compound, case, method, remark, result
amorphous In-Ga oxide (In:Ga = 1:5), "O atom (bonded to 3 Ga; 3.67 Å from the defect) at an O vacancy (charge +2; the missing O was bonded to 3 Ga; nearest metals Ga at 2.0 Å, Ga at 2.0 Å, Ga at 2.3 Å, Ga at 2.8 Å and Ga at 3.0 Å)", HSE06 on r2SCAN geometries, such values missed their lab check; a learned potential made the glass, ¹⁷O quadrupole coupling constant (C_Q) 5.12 MHz
non-crystalline Ga-Zn oxide of metal composition Ga:Zn = 2:1, "O atom (bonded to 2 Ga and 1 Zn; 3.90 Å from the defect) at interstitial H (charge -1; as H on metal; nearest metals Ga at 1.7 Å, Zn at 1.8 Å, Ga at 2.2 Å, Zn at 3.0 Å and Ga at 3.1 Å)", HSE06 on r2SCAN geometries, "such values missed their lab check; a learned potential made the glass; usually not the lowest form at this charge; the sign means little, as η is near 1", ¹⁷O quadrupole coupling constant (C_Q) -4.72 MHz
amorphous In-Ga-Zn-O (In:Ga:Zn = 1:2:1), "O atom (bonded to 1 In, 1 Ga and 2 Zn at 1.89 to 2.30 Å), quenched sample no. 7, free of defects", HSE06 on r2SCAN geometries, such values missed their lab check; a learned potential made the glass, ¹⁷O quadrupole coupling constant (C_Q) -3.47 MHz
amorphous In-Ga-Zn-O (In:Ga:Zn = 2:1:1), "O atom (bonded to 1 In, 1 Ga and 2 Zn; 3.67 Å from the defect) at an O vacancy with one H 3.1 Å away (charge -1; as H on metal; the missing O was bonded to 1 Ga and 2 Zn; the metals nearest to the vacant site are Zn at 1.6 Å, Ga at 1.6 Å, Zn at 2.2 Å, Zn at 2.6 Å and In at 3.3 Å)", r²SCAN, "such values missed their lab check; a learned potential made the glass; the structure isn't a minimum in HSE06; it may ionize in a larger cell; metals trap two of the electrons, and in HSE06 such forms are almost never as stable as charge +1", ¹⁷O quadrupole coupling constant (C_Q) -3.51 MHz; ηQ 0.48
amorphous In-Ga-Zn-O (In:Ga:Zn = 2:3:1), "O atom (neighbours Ga at 1.83 Å (which has 4 O), Zn at 1.96 Å (4 O), In at 2.13 Å (6 O); 2.18 Å from the defect) at an O vacancy holding one H (charge +1; as H on metal; the missing O was bonded to 1 In, 2 Ga and 1 Zn; nearest metals Ga at 2.0 Å, Zn at 2.1 Å, In at 2.3 Å, Ga at 2.4 Å and Ga at 3.4 Å)", HSE06 on r2SCAN geometries, such values missed their lab check; a learned potential made the glass; includes a lasting rearrangement of the glass, ¹⁷O quadrupole coupling constant (C_Q) 4.78 MHz; ηQ 0.83
amorphous InGaZnO4 with a low mass density of 5.53 g cm⁻³, "O atom (bonded to 1 In, 1 Ga and 1 Zn; 3.36 Å from the defect) at an O vacancy with one H 4.3 Å away (charge +1; as H on metal; the missing O was bonded to 3 Ga and 1 Zn; the metals nearest to the vacant site are Ga at 2.1 Å, Zn at 2.2 Å, Ga at 2.4 Å, Ga at 2.5 Å and Ga at 3.1 Å)", LAK on r2SCAN geometries, such values missed their lab check; a learned potential made the glass; the structure isn't a minimum in HSE06, ¹⁷O quadrupole coupling constant (C_Q) 3.63 MHz
non-crystalline In-Zn oxide of metal composition In:Zn = 1:2, "O atom (bonded to 2 In and 2 Zn; 2.49 Å from the defect) at an O vacancy with two H 4.1 and 4.2 Å away (charge 0; as two H on metals; the missing O was bonded to 4 In; the metals nearest to the vacant site are In at 2.3 Å, In at 2.6 Å, In at 2.6 Å, In at 2.8 Å and Zn at 3.0 Å)", HSE06 on r2SCAN geometries, such values missed their lab check; a learned potential made the glass, ¹⁷O quadrupole coupling constant (C_Q) 2.95 MHz
non-crystalline In-Zn oxide of metal composition In:Zn = 1:3, "O atom (bonded to 1 In and 3 Zn at 1.86 to 2.20 Å), quenched sample no. 7, free of defects", r²SCAN, such values missed their lab check; a learned potential made the glass, ¹⁷O quadrupole coupling constant (C_Q) 3.80 MHz; ηQ 0.57
non-crystalline In-Ga oxide of metal composition In:Ga = 2:1, "O atom (bonded to 1 In and 2 Ga; 3.14 Å from the defect) at an O vacancy (charge 0; the missing O was bonded to 2 In and 2 Ga; nearest metals In at 1.7 Å, Ga at 1.7 Å, In at 2.1 Å, Ga at 2.9 Å and Ga at 3.6 Å)", HSE06 on r2SCAN geometries, "such values missed their lab check; a learned potential made the glass; includes a lasting rearrangement of the glass; the sign means little, as η is near 1", ¹⁷O quadrupole coupling constant (C_Q) 4.80 MHz
non-crystalline In-Zn oxide of metal composition In:Zn = 1:5, "O atom (bonded to 2 In and 1 Zn; to 3 In and 1 Zn without the defect; 3.02 Å from the defect) at an O vacancy (charge 0; the missing O was bonded to 1 In and 3 Zn; nearest metals Zn at 1.6 Å, Zn at 2.1 Å, Zn at 2.3 Å, In at 2.6 Å and Zn at 3.3 Å)", HSE06 on r2SCAN geometries, such values missed their lab check; a learned potential made the glass, ¹⁷O quadrupole coupling constant (C_Q) 4.08 MHz
amorphous In-Ga-Zn-O (In:Ga:Zn = 1:4:1), "O atom (bonded to 3 Ga; 3.95 Å from the defect) at interstitial H (charge -1; as a hydroxyl; nearest metals Zn at 2.4 Å, Ga at 2.5 Å, In at 2.6 Å, Zn at 2.7 Å and Zn at 2.7 Å)", LAK on r2SCAN geometries, "such values missed their lab check; a learned potential made the glass; it may ionize in a larger cell; metals trap two of the electrons, and in HSE06 such forms are almost never as stable as charge +1", ¹⁷O quadrupole coupling constant (C_Q) 4.02 MHz
non-crystalline In-Ga oxide of metal composition In:Ga = 3:1, "O atom (bonded to 2 In and 2 Ga; 3.22 Å from the defect) at an O vacancy (charge +2; the missing O was bonded to 2 In and 2 Ga; nearest metals Ga at 2.2 Å, Ga at 2.3 Å, In at 2.3 Å, In at 2.4 Å and Ga at 3.6 Å)", r²SCAN, such values missed their lab check; a learned potential made the glass, ¹⁷O quadrupole coupling constant (C_Q) 3.20 MHz; ηQ 0.27
non-crystalline In-Ga oxide of metal composition In:Ga = 1:1, "O atom (bonded to 1 In and 2 Ga; 2.86 Å from the defect) at an O vacancy holding one H (charge +1; as H on metal; the missing O was bonded to 3 In and 1 Ga; nearest metals Ga at 1.9 Å, In at 2.3 Å, In at 2.6 Å, In at 2.7 Å and Ga at 3.6 Å)", HSE06 on r2SCAN geometries, such values missed their lab check; a learned potential made the glass, ¹⁷O quadrupole coupling constant (C_Q) 5.29 MHz
amorphous Ga-Zn oxide (Ga:Zn = 1:5), "O atom (neighbours Ga at 1.81 Å (which has 4 O), Zn at 1.95 Å (4 O), Zn at 1.95 Å (4 O); 3.22 Å from the defect) at an O vacancy (charge 0; the missing O was bonded to 1 Ga and 3 Zn; nearest metals Zn at 1.4 Å, Zn at 1.8 Å, Zn at 1.9 Å, Ga at 3.0 Å and Zn at 3.4 Å)", r²SCAN, "such values missed their lab check; a learned potential made the glass; includes a lasting rearrangement of the glass; the sign means little, as η is near 1", ¹⁷O quadrupole coupling constant (C_Q) 5.43 MHz; ηQ 0.96
non-crystalline Ga-Zn oxide of metal composition Ga:Zn = 1:1, "O atom (bonded to 2 Ga and 1 Zn; 3.62 Å from the defect) at an O vacancy holding two H (charge +2; as one H on metal and a hydroxyl; the missing O was bonded to 2 Ga and 1 Zn; nearest metals Zn at 1.7 Å, Ga at 1.8 Å, Ga at 3.0 Å, Ga at 3.1 Å and Ga at 3.6 Å)", r²SCAN, such values missed their lab check; a learned potential made the glass; includes a lasting rearrangement of the glass, ¹⁷O quadrupole coupling constant (C_Q) 6.18 MHz; ηQ 0.15
non-crystalline In-Ga oxide of metal composition In:Ga = 1:2, "O atom (bonded to 1 In and 2 Ga; 2.75 Å from the defect) at an O vacancy holding one H (charge +1; as H on metal; the missing O was bonded to 3 Ga; nearest metals Ga at 1.7 Å, Ga at 1.9 Å, Ga at 2.2 Å, In at 3.2 Å and Ga at 3.7 Å)", LAK on r2SCAN geometries, such values missed their lab check; a learned potential made the glass; includes a lasting rearrangement of the glass, ¹⁷O quadrupole coupling constant (C_Q) 4.75 MHz
amorphous In-Ga-Zn oxide (In:Ga:Zn = 2:1:3), "O atom (bonded to 4 Zn; 3.03 Å from the defect) at interstitial H (charge -1; as a hydroxyl; nearest metals Zn at 2.4 Å, Zn at 2.5 Å, Ga at 2.5 Å, In at 2.8 Å and Ga at 3.0 Å)", r²SCAN, "such values missed their lab check; a learned potential made the glass; metals trap two of the electrons, and in HSE06 such forms are almost never as stable as charge +1; includes a lasting rearrangement of the glass", ¹⁷O quadrupole coupling constant (C_Q) 1.73 MHz; ηQ 0.68
non-crystalline Ga-Zn oxide of metal composition Ga:Zn = 1:2, "O atom (bonded to 1 Ga and 3 Zn; 3.20 Å from the defect) at interstitial H (charge +1; as a hydroxyl; nearest metals Ga at 2.5 Å, Zn at 2.6 Å, Zn at 2.7 Å, Ga at 2.8 Å and Zn at 3.0 Å)", r²SCAN, such values missed their lab check; a learned potential made the glass; includes a lasting rearrangement of the glass, ¹⁷O quadrupole coupling constant (C_Q) -2.61 MHz; ηQ 0.68
amorphous In-Ga-Zn-O (In:Ga:Zn = 3:2:1), "O atom (bonded to 3 In and 1 Ga; 3.69 Å from the defect) at interstitial H (charge -1; as H on metal; nearest metals In at 1.8 Å, Ga at 2.0 Å, Zn at 2.0 Å, Ga at 2.8 Å and Ga at 3.1 Å)", HSE06 on r2SCAN geometries, such values missed their lab check; a learned potential made the glass; usually not the lowest form at this charge, ¹⁷O quadrupole coupling constant (C_Q) -3.30 MHz
amorphous In-Ga-Zn-O (In:Ga:Zn = 3:1:1), "O atom (bonded to 2 In and 1 Ga; to 3 In and 1 Ga without the defect; 2.59 Å from the defect) at an O vacancy with one H 3.6 Å away (charge -1; as H on metal; the missing O was bonded to 3 In; the metals nearest to the vacant site are Ga at 1.7 Å, In at 1.7 Å, In at 2.3 Å, In at 3.1 Å and In at 3.1 Å)", r²SCAN, "such values missed their lab check; a learned potential made the glass; it may ionize in a larger cell; metals trap two of the electrons, and in HSE06 such forms are almost never as stable as charge +1", ¹⁷O quadrupole coupling constant (C_Q) 4.80 MHz; ηQ 0.32
amorphous In-Ga-Zn-O (In:Ga:Zn = 5:1:6), "O atom (bonded to 2 In, 1 Ga and 1 Zn at 1.88 to 2.25 Å), quenched sample no. 6, free of defects", r²SCAN, "such values missed their lab check; a learned potential made the glass; the sign means little, as η is near 1", ¹⁷O quadrupole coupling constant (C_Q) 1.80 MHz; ηQ 1
a-In2O3, "O atom (bonded to 4 In; 3.10 Å from the defect) at an O vacancy holding one H (charge +1; as H on metal; the missing O was bonded to 4 In; nearest metals In at 2.0 Å, In at 2.1 Å, In at 2.2 Å, In at 2.9 Å and In at 3.5 Å)", LAK on r2SCAN geometries, such values missed their lab check; a learned potential made the glass, ¹⁷O quadrupole coupling constant (C_Q) 2.88 MHz
amorphous In-Ga-Zn-O (In:Ga:Zn = 5:1:3), "O atom (bonded to 1 In, 1 Ga and 2 Zn at 1.87 to 2.24 Å), quenched sample no. 6, free of defects", HSE06 on r2SCAN geometries, such values missed their lab check; a learned potential made the glass, ¹⁷O quadrupole coupling constant (C_Q) -1.99 MHz
non-crystalline In-Zn oxide of metal composition In:Zn = 2:1, "O atom (bonded to 4 In; 3.16 Å from the defect) at an O vacancy holding one H (charge +1; as H on metal; the missing O was bonded to 4 In; nearest metals In at 1.9 Å, In at 2.4 Å, In at 2.4 Å, In at 2.8 Å and Zn at 3.5 Å)", HSE06 on r2SCAN geometries, such values missed their lab check; a learned potential made the glass, ¹⁷O quadrupole coupling constant (C_Q) -2.61 MHz
amorphous In-Ga-Zn-O (In:Ga:Zn = 1:3:2), "O atom (bonded to 1 Ga and 3 Zn; 2.87 Å from the defect) at interstitial H (charge -1; as a hydroxyl; nearest metals Ga at 2.4 Å, Zn at 2.5 Å, In at 2.6 Å, Zn at 2.8 Å and Zn at 2.8 Å)", HSE06 on r2SCAN geometries, "such values missed their lab check; a learned potential made the glass; metals trap two of the electrons, and in HSE06 such forms are almost never as stable as charge +1", ¹⁷O quadrupole coupling constant (C_Q) 2.40 MHz
non-crystalline In-Zn oxide of metal composition In:Zn = 5:1, "O atom (bonded to 3 In; 2.16 Å from the defect) at interstitial H (charge -1; as a hydroxyl; nearest metals In at 2.4 Å, Zn at 2.5 Å, In at 2.7 Å, In at 2.9 Å and In at 2.9 Å)", HSE06 on r2SCAN geometries, "such values missed their lab check; a learned potential made the glass; it may ionize in a larger cell; metals trap two of the electrons, and in HSE06 such forms are almost never as stable as charge +1", ¹⁷O quadrupole coupling constant (C_Q) 4.93 MHz
amorphous In-Ga-Zn oxide (In:Ga:Zn = 10:1:1), "O atom (bonded to 3 In and 1 Zn; 3.52 Å from the defect) at an O vacancy with one H 2.6 Å away (charge -1; as H on metal; the missing O was bonded to 3 In; the metals nearest to the vacant site are In at 1.9 Å, In at 2.2 Å, In at 2.3 Å, In at 2.9 Å and Zn at 3.2 Å)", HSE06 on r2SCAN geometries, "such values missed their lab check; a learned potential made the glass; it may ionize in a larger cell; metals trap two of the electrons, and in HSE06 such forms are almost never as stable as charge +1", ¹⁷O quadrupole coupling constant (C_Q) -2.62 MHz
amorphous In-Ga-Zn-O (In:Ga:Zn = 4:1:1), "O atom (bonded to 4 In; 2.85 Å from the defect) at an O vacancy holding one H (charge +1; as H on metal; the missing O was bonded to 3 In; nearest metals In at 2.1 Å, In at 2.3 Å, In at 2.5 Å, In at 3.1 Å and In at 3.2 Å)", HSE06 on r2SCAN geometries, such values missed their lab check; a learned potential made the glass, ¹⁷O quadrupole coupling constant (C_Q) 2.31 MHz
amorphous In-Ga-Zn-O (In:Ga:Zn = 1:1:2), "O atom (bonded to 1 In and 2 Ga; 3.90 Å from the defect) at interstitial H (charge +1; as a hydroxyl; nearest metals Ga at 2.4 Å, Zn at 2.5 Å, Ga at 2.7 Å, Zn at 2.8 Å and In at 2.9 Å)", LAK on r2SCAN geometries, such values missed their lab check; a learned potential made the glass, ¹⁷O quadrupole coupling constant (C_Q) 5.92 MHz
amorphous In-Ga-Zn-O (In:Ga:Zn = 1:1:4), "O atom (bonded to 1 In, 1 Ga and 2 Zn; 3.24 Å from the defect) at an O vacancy (charge +2; the missing O was bonded to 1 In and 3 Zn; nearest metals Zn at 1.8 Å, Zn at 2.0 Å, Zn at 2.2 Å, In at 2.4 Å and Ga at 3.5 Å)", HSE06 on r2SCAN geometries, such values missed their lab check; a learned potential made the glass, ¹⁷O quadrupole coupling constant (C_Q) 2.54 MHz
non-crystalline Ga-Zn oxide of metal composition Ga:Zn = 5:1, "O atom (bonded to 3 Ga; 3.04 Å from the defect) at interstitial H (charge -1; as a hydroxyl; nearest metals Zn at 2.5 Å, Ga at 2.5 Å, Ga at 2.5 Å, Ga at 2.6 Å and Ga at 2.8 Å)", HSE06 on r2SCAN geometries, such values missed their lab check; a learned potential made the glass; metals trap two of the electrons; includes a lasting rearrangement of the glass, ¹⁷O quadrupole coupling constant (C_Q) 4.95 MHz
amorphous In-Ga-Zn-O (In:Ga:Zn = 1:3:6), "O atom (bonded to 1 In, 1 Ga and 2 Zn; 3.26 Å from the defect) at interstitial H (charge -1; as a hydroxyl; nearest metals Zn at 2.6 Å, Zn at 2.6 Å, Zn at 2.6 Å, Ga at 2.6 Å and Zn at 2.8 Å)", r²SCAN, "such values missed their lab check; a learned potential made the glass; it may ionize in a larger cell; metals trap two of the electrons, and in HSE06 such forms are almost never as stable as charge +1; includes a lasting rearrangement of the glass", ¹⁷O quadrupole coupling constant (C_Q) 2.87 MHz; ηQ 0.47